Simulation summary

formula	symmetry	case	method	ionization energy [eV]
CaMg2Sb2	P-3m1	(10-11) surface, 14.2 Å film	PBE	4.96